Calculated properties

Q: What does HSE give for a C atom (bonded to 4 Si at 1.86 to 1.92 Å; 2.4 Å from the defect's centre; 3.3 Å into the 4H-SiC from the interface at the C face (000-1) of 4H-SiC) at interstitial H (charge -1; 2.1 Å into the 4H-SiC from the interface at the C face (000-1) of 4H-SiC) in a stack of nitrided SiO$_{2}$ on the 4H-SiC{0001} faces (remark: one small model of the interface)?
A: The ground-state IAO charge of C is -1.07 e.